Computed values

a dielectric-dependent hybrid + SOC run on PbSnO3/K0.5Na0.5SbO3 on KTaO3(001) finished: VBO (PbSnO3 − K0.5Na0.5SbO3) = 0.932 eV, calculated E_g(PbSnO3) = 3.18 eV, calculated E_g(K0.5Na0.5SbO3) = 1.95 eV
r²SCAN run on CaPdO3 (Pnma) finished: average volume per atom = 11 Å³/atom
r2SCAN+rVV10 with HSE06 band edges run on R3m InSe(0001) on R-3m KLuS2(0001) finished: VBO (InSe − KLuS2) = -1.36 eV, CBO (InSe − KLuS2) = -3.52 eV
r2SCAN+rVV10 with HSE06 band edges run on P-3m1 MgCl2(0001) on P63/mmc InSe(0001), fit 2 finished: VBO (MgCl2 − InSe) = -3.28 eV, CBO (MgCl2 − InSe) = 2.60 eV
r²SCAN run on antiperovskite Mg3PN (110) surface finished: surface energy σ = 1.2 J/m²
r2SCAN+rVV10 run on fcc Cu(111)/CsCl-type HoHg(111) interface finished: ideal work of separation (W_sep) = 2.60 J/m², shortest distance across the interface = 2.63 angstrom, contact potential across the interface = 0.858 eV
r2SCAN+rVV10 with HSE06 band edges run on Mo0.25W0.75Te2/ZrSeS heterobilayer (remark: unreliable, as it has next to no gap) finished: CBO (Mo0.25W0.75Te2 − ZrSeS) = 1.13 eV
r2SCAN+rVV10 with HSE06 band edges run on cubic GaAs(100) on top of tetragonal Cu2ZnSnSe4(001), lattice match 2 finished: VBO (GaAs − Cu2ZnSnSe4) = 0.734 eV, CBO (GaAs − Cu2ZnSnSe4) = 1.28 eV
r2SCAN+rVV10 with HSE06 band edges run on Fe(110)/corundum-structured Al2O3(01−12) interface finished: electron barrier height = 3.89 eV
r²SCAN run on V3MnN4 (#221) finished: ρ_calc = 6.09 g/cm^3, ΔE vs. competing phases = 114 meV atom⁻¹, cohesion energy = 5.60 eV per atom, electronic density of states at the Fermi level N(E_F) = 0.61 per eV per atom
HSE06 run on In2CdGeN4 (#31) finished: calculated minimum vertical gap between the valence and conduction bands = 1.40 eV, calculated band gap including spin-orbit coupling = 1.40 eV
r²SCAN run on Rh2Co2Fe3Mn (#224) finished: magnetization M = 2.3 μB/atom
r2SCAN+rVV10 run on P42/mnm IrO2(101) on P63/mmc Be(10-10), fit 2 finished: ideal work of separation (W_sep) = 3.81 J/m², shortest distance across the interface = 1.51 angstrom, contact potential across the interface = 0.828 eV
r2SCAN+rVV10 run on Fm-3m Pt(111) on R-3 NaBiO3(0001) finished: shortest distance across the interface = 2.04 angstrom, dipole-induced potential shift at the interface = 1.98 eV
r2SCAN+rVV10 with HSE06's edges run on ordered CaSn0.75Ge0.25 (#25), partner: GaN(10-10), face: (0 0 1) finished: n-type Schottky barrier height on GaN(10−10) (r2SCAN+rVV10 with HSE06 band edges) = 0.99 eV, Schottky barrier E_F − E_V at the junction with GaN(10−10) (r2SCAN+rVV10, HSE06-corrected band edges) = 2.26 eV
r2SCAN+rVV10 run on c-BN(110)/cubic Cu3TaS4(110) interface finished: ideal work of separation (W_sep) = 0.587 J/m², shortest distance across the interface = 1.92 angstrom, dipole-induced potential shift at the interface = 0.668 eV
r²SCAN run on Zn8TeSe2S5 (P-42m) finished: magnetization M = 0.0 μB/atom
r2SCAN+rVV10 with HSE06 band edges run on cubic Li3Sb(100) covered by hexagonal WC(10-10) (remark: this method failed a lab check: a barrier's change between two metals on one substrate) finished: electron barrier height = 0.424 eV, hole barrier height = 0.605 eV
PBEsol run on GaRh4Pr (#191) finished: E_form = -0.5 eV per atom
r2SCAN+rVV10 with HSE06 band edges run on F-43m CdS(110) on Fm-3m CaS(100) finished: VBO (CdS − CaS) = 0.379 eV, CBO (CdS − CaS) = -0.907 eV
r2SCAN+rVV10 run on TiO2(112) (I4_1/amd)/orthorhombic MoO3(100) interface finished: ideal work of separation (W_sep) = 0.534 J/m², shortest distance across the interface = 2.30 angstrom, dipole-induced potential shift at the interface = 1.11 eV
r2SCAN+rVV10 run on monolayer WSi2N4 on Nb2CS2 finished: W_ad (unrelaxed) = 0.335 J/m², equilibrium interlayer distance d_eq = 3.26 angstrom, work function Φ of the contact = 5.78 eV, ΔE_vac on adding the sheet = -0.589 eV
r2SCAN+rVV10 with HSE06 band edges run on cubic NaBr(100) covered by cubic HoTe(100), lattice match 2 (remark: this method failed a lab check: a barrier's change between two metals on one substrate; 4f levels left out) finished: electron barrier height = 1.89 eV, hole barrier height = 3.44 eV
r2SCAN+rVV10 with HSE06 band edges run on rhombohedral Sr3P2O8(0001) covered by hexagonal Ru(0001) (remark: this method failed a lab check: a barrier's change between two metals on one substrate) finished: electron barrier height = 4.48 eV, hole barrier height = 3.06 eV
HSE06 run on pyrochlore Tl2Ge2O7 finished: n-type DOS effective mass m_d* at the HSE06 level = 0.17 m_0, n-type Fermi surface complexity factor N_v*K* from HSE06 = 1, minimum eigenvalue of the electron effective mass tensor at the HSE06 level = 0.17 m_0, maximum eigenvalue of the electron effective mass tensor at the HSE06 level = 0.17 m_0, assured electron complexity factor (HSE06) = 1, assured electron density-of-states effective mass (HSE06) = 0.17 m_0
r²SCAN run on AlAs(001) covered by Y3Ge5 finished: interfacial energy σ = -0.164 J/m²
r2SCAN+rVV10 run on cubic ScN(100)/cubic Sc2O3(100) interface, lattice match 2 finished: ideal work of separation (W_sep) = 1.21 J/m², shortest distance across the interface = 2.07 angstrom, dipole-induced potential shift at the interface = 0.588 eV
r2SCAN+rVV10 with HSE06 band edges run on tetragonal HfO2(001) on top of rhombohedral Ga2O3(0001) finished: VBO (HfO2 − Ga2O3) = -0.929 eV, CBO (HfO2 − Ga2O3) = 0.741 eV; vs experiment: the interface of HfO2 with Ga2O3: valence band offset = 0.5 eV (HfO2's edge is the higher, single crystal, HfO2 by ALD, XPS Kraut method); the interface of HfO2 with Ga2O3 (β): conduction band offset = 1.3 eV (in size, (-201) face, electrical and XPS)
r2SCAN+rVV10 run on fcc Al(111)/trigonal CaMg2As2(0001) interface (remark: this method failed a lab check: work of separation) finished: ideal work of separation (W_sep) = 0.851 J/m²
r2SCAN+rVV10 run on fcc Ag(100)/tetragonal MgF2(100) interface (remark: this method failed a lab check: work of separation) finished: ideal work of separation (W_sep) = 0.348 J/m²
r2SCAN+rVV10 run on cubic BaMoO3(110)/cubic SiGe(110) interface (remark: this method failed a lab check: work of separation) finished: ideal work of separation (W_sep) = 1.97 J/m²
r²SCAN run on Mn4Zn5O9 (#36) finished: B_0 = 131 GPa